{"formula": "ReO3-type TiF₃", "xc": "GGA-PBEsol", "density [g/cm³]": 2.923, "mean distance to the nearest neighbour [Å]": 1.953, "lattice constant a [Å]": 3.906, "mean distance from the Ti site to its 6 nearest neighbours [Å]": 1.953, "experiment": "TiF3 (hexagonal, R-3c): density = 2.98 g/cm³ (298 K)"}
{"formula": "Ga5AlSb6", "sg": "P3m1", "xc": "GGA-PBE", "density [g/cm³]": 5.082, "mean distance to the nearest neighbour [Å]": 2.692, "lattice constant a [Å]": 4.403, "lattice constant c [Å]": 21.53, "mean distance from the Sb site to its 4 nearest neighbours [Å]": 2.694}
{"formula": "LaScNb₂O₈", "sg": "C2", "xc": "LDA", "density [g/cm³]": 5.820, "mean distance to the nearest neighbour [Å]": 1.947, "lattice constant a [Å]": 6.909, "lattice constant b [Å]": 10.79, "lattice constant c [Å]": 5.009, "β of the conventional cell [°]": 130.5}
{"formula": "NbMoSe₃Te", "sg": "P3m1", "xc": "rev-vdW-DF2", "density [g/cm³]": 6.849, "mean distance to the nearest neighbour [Å]": 2.608, "lattice constant a [Å]": 3.428, "lattice constant c [Å]": 26.37, "mean distance from the Nb site to its 6 nearest neighbours [Å]": 2.645}
{"formula": "TaGeSi", "sg": "Fdd2", "xc": "r²SCAN", "density [g/cm³]": 10.09, "mean distance to the nearest neighbour [Å]": 2.560, "lattice constant a [Å]": 4.865, "lattice constant b [Å]": 8.671, "lattice constant c [Å]": 8.788, "mean distance from the Ta site to its 10 nearest neighbours [Å]": 2.776}
{"formula": "SiSn", "sg": "P63mc", "case": "started as P63mc (form 1)", "xc": "GGA-PBEsol", "density [g/cm³]": 4.529, "mean distance to the nearest neighbour [Å]": 2.592, "lattice constant a [Å]": 4.236, "lattice constant c [Å]": 20.78, "shortest distance from Sn to another atom [Å]": 2.591}
{"formula": "CaHfO₂F₂", "sg": "R3m", "xc": "GGA-PBE", "density [g/cm³]": 6.361, "mean distance to the nearest neighbour [Å]": 2.170, "lattice constant a [Å]": 3.721, "lattice constant c [Å]": 18.84, "mean distance from the Ca site to its 8 nearest neighbours [Å]": 2.426}
{"formula": "rock-salt ZnTe", "sg": "Fm-3m", "xc": "GGA-PBEsol", "density [g/cm³]": 7.082, "mean distance to the nearest neighbour [Å]": 2.828, "lattice constant a [Å]": 5.656, "mean distance from the Zn site to its 6 nearest neighbours [Å]": 2.828, "experiment": "ZnTe (cubic, F-43m): density = 5.51 g/cm³ (298 K)"}
{"formula": "HfSiO4", "sg": "F-43m", "xc": "GGA-PBE", "density [g/cm³]": 3.207, "mean distance to the nearest neighbour [Å]": 1.684, "lattice constant a [Å]": 8.244, "mean distance from the Hf site to its 4 nearest neighbours [Å]": 1.937, "experiment": "HfSiO4 (tetragonal, I41/amd): density = 7 g/cm³ (298 K)"}
{"formula": "AgCl", "sg": "F-43m", "xc": "GGA-PBEsol", "remark": "doubtful", "density [g/cm³]": 4.663, "experiment": "AgCl (cerargyrite, Fm-3m): density = 5.56 g/cm³ (given as specific gravity)"}
{"formula": "AlGa₂P₃", "sg": "P3m1", "xc": "r²SCAN", "density [g/cm³]": 3.533, "mean distance to the nearest neighbour [Å]": 2.361, "lattice constant a [Å]": 3.860, "lattice constant c [Å]": 9.450, "mean distance from the P site to its 4 nearest neighbours [Å]": 2.363}
{"formula": "CaLaAlO₄", "sg": "I4mm", "xc": "GGA-PBE", "density [g/cm³]": 5.214, "mean distance to the nearest neighbour [Å]": 2.063, "lattice constant a [Å]": 3.732, "lattice constant c [Å]": 12.35, "mean distance from the Al site to its 6 nearest neighbours [Å]": 1.935}
{"formula": "TaZrCN", "sg": "R3m", "xc": "GGA-PBEsol", "density [g/cm³]": 10.81, "mean distance to the nearest neighbour [Å]": 2.224, "lattice constant a [Å]": 3.181, "lattice constant c [Å]": 15.68, "mean distance from the Zr site to its 6 nearest neighbours [Å]": 2.293}
{"formula": "Ga₃AlSb₄", "sg": "P3m1", "xc": "r²SCAN", "density [g/cm³]": 5.168, "mean distance to the nearest neighbour [Å]": 2.659, "lattice constant a [Å]": 4.334, "lattice constant c [Å]": 14.29, "mean distance from the Sb site to its 4 nearest neighbours [Å]": 2.662}
{"formula": "PbTiO₂Te", "sg": "Pmm2", "xc": "GGA-PBEsol", "density [g/cm³]": 6.852, "mean distance to the nearest neighbour [Å]": 2.234, "lattice constant a [Å]": 3.701, "lattice constant b [Å]": 5.034, "lattice constant c [Å]": 5.394, "mean distance from the Te site to its 2 nearest neighbours [Å]": 2.767}
{"formula": "Li3Ca3CdPb", "sg": "R-3m", "xc": "GGA-PBEsol", "density [g/cm³]": 3.555, "mean distance to the nearest neighbour [Å]": 3.301, "lattice constant a [Å]": 6.858, "lattice constant c [Å]": 15.85, "mean distance from the Li site to its 12 nearest neighbours [Å]": 3.365}
{"formula": "CaScGaC2", "sg": "P-4m2", "xc": "GGA-PBEsol", "density [g/cm³]": 3.612, "mean distance to the nearest neighbour [Å]": 2.365, "lattice constant a [Å]": 3.940, "lattice constant c [Å]": 5.295, "mean distance from the Ca site to its 4 nearest neighbours [Å]": 2.359}
{"formula": "Co3PtSi4", "sg": "R3", "xc": "GGA-PBEsol", "density [g/cm³]": 8.703, "mean distance to the nearest neighbour [Å]": 2.350, "lattice constant a [Å]": 6.364, "lattice constant c [Å]": 7.904, "mean distance from the Pt site to its 13 nearest neighbours [Å]": 2.617}
{"formula": "TaW₂MoP₄", "sg": "Amm2", "xc": "r²SCAN", "density [g/cm³]": 10.80, "mean distance to the nearest neighbour [Å]": 2.468, "lattice constant a [Å]": 3.219, "lattice constant b [Å]": 6.515, "lattice constant c [Å]": 11.27, "mean distance from the P site to its 6 nearest neighbours [Å]": 2.475}
{"formula": "HfTiCu2Ge2", "sg": "Cmcm", "xc": "GGA-PBEsol", "density [g/cm³]": 9.231, "mean distance to the nearest neighbour [Å]": 2.550, "lattice constant a [Å]": 5.209, "lattice constant b [Å]": 13.23, "lattice constant c [Å]": 5.207}
{"formula": "PtCo7Si4", "sg": "Pmm2", "xc": "GGA-PBEsol", "density [g/cm³]": 9.096, "mean distance to the nearest neighbour [Å]": 2.301, "lattice constant a [Å]": 3.653, "lattice constant b [Å]": 4.826, "lattice constant c [Å]": 7.454, "mean distance from the Co site to its first shell of neighbours [Å]": 2.510}
{"formula": "cubic SrTiO3", "sg": "Pm-3m", "case": "+1.6% biaxial strain in the (001) plane", "xc": "GGA-PBE", "density [g/cm³]": 4.867, "mean distance to the nearest neighbour [Å]": 2.141, "shortest distance from O to its first shell of neighbours [Å]": 1.952, "longest distance from O to its first shell of neighbours [Å]": 2.002, "strain normal to the (001) plane [%]": -0.944, "experiment": "unstrained SrTiO3 (Pm-3m): density = 5.1 g/cm³ (synthetic, specific gravity)"}
{"formula": "cubic perovskite SrNbO₃", "sg": "Pm-3m", "case": "ε_[110] = -1%, uniaxial", "xc": "GGA-PBE", "density [g/cm³]": 5.680, "mean distance to the nearest neighbour [Å]": 2.191, "shortest distance from O to its first shell of neighbours [Å]": 2.026, "longest distance from O to its first shell of neighbours [Å]": 2.034, "mean transverse strain [%]": 0.335}
{"formula": "Na3As", "sg": "P63/mmc", "xc": "GGA-PBEsol", "density [g/cm³]": 2.424, "mean distance to the nearest neighbour [Å]": 2.935, "lattice constant a [Å]": 5.037, "lattice constant c [Å]": 8.970, "mean distance from the As site to its 11 nearest neighbours [Å]": 3.122, "experiment": "density = 2.36 g/cm³, a = 5.088, c = 8.982 Å (Na3As type)"}
{"formula": "GeInSbTe₄", "sg": "I-4m2", "xc": "GGA-PBE", "density [g/cm³]": 6.098, "mean distance to the nearest neighbour [Å]": 2.947, "lattice constant a [Å]": 6.124, "lattice constant c [Å]": 11.90, "mean distance from the In site to its 6 nearest neighbours [Å]": 3.026, "experiment": "GeInSbTe4 (trigonal): density = 6.4722 g/cm³ (X-ray density from lattice parameters)"}
{"formula": "WVS2Se2", "sg": "P3m1", "xc": "PBE+D3(BJ)", "density [g/cm³]": 6.955, "mean distance to the nearest neighbour [Å]": 2.420, "lattice constant a [Å]": 3.216, "lattice constant c [Å]": 12.18, "mean distance from the V site to its 6 nearest neighbours [Å]": 2.413}
{"formula": "smithsonite (ZnCO₃)", "xc": "r²SCAN", "density [g/cm³]": 4.440, "mean distance to the nearest neighbour [Å]": 1.454, "lattice constant a [Å]": 4.661, "lattice constant c [Å]": 14.95, "mean distance from the Zn site to its 6 nearest neighbours [Å]": 2.109, "experiment": "density = 4.42 g/cm³, a = 4.66, c = 15.02 Å (smithsonite)"}
{"formula": "Co₂CuAg", "sg": "P3m1", "xc": "GGA-PBE", "density [g/cm³]": 9.220, "mean distance to the nearest neighbour [Å]": 2.507, "lattice constant a [Å]": 2.643, "lattice constant c [Å]": 8.615, "mean distance from the Ag site to its 12 nearest neighbours [Å]": 2.719}
{"formula": "CoPtMnNi", "sg": "P4mm", "xc": "GGA-PBE", "density [g/cm³]": 12.14, "mean distance to the nearest neighbour [Å]": 2.487, "lattice constant a [Å]": 2.912, "lattice constant c [Å]": 5.929, "mean distance from the Mn site to its 12 nearest neighbours [Å]": 2.605}
{"formula": "ZrCuHg₂", "sg": "F-43m", "case": "+3% isotropic strain within the (001) plane", "xc": "r²SCAN", "density [g/cm³]": 12.15, "mean distance to the nearest neighbour [Å]": 2.915, "shortest distance from Zr to its first shell of neighbours [Å]": 2.915, "longest distance from Zr to its first shell of neighbours [Å]": 2.915, "strain normal to the (001) plane [%]": -4.461}
{"formula": "TiTa₂", "sg": "Fd-3m", "xc": "GGA-PBEsol", "density [g/cm³]": 12.29, "mean distance to the nearest neighbour [Å]": 2.850, "lattice constant a [Å]": 7.622, "mean distance from the Ti site to its 16 nearest neighbours [Å]": 3.195}
{"formula": "YbSnWO₆", "sg": "P4mm", "xc": "GGA-PBEsol", "density [g/cm³]": 7.870, "mean distance to the nearest neighbour [Å]": 1.992, "lattice constant a [Å]": 3.880, "mean distance from the Sn site to its 6 nearest neighbours [Å]": 2.056}